Calculated properties

## CuAgCl2 in No. 156, in the AgCuBr2 lattice
LDA results
c33: 56.51 GPa
c44: 8.65 GPa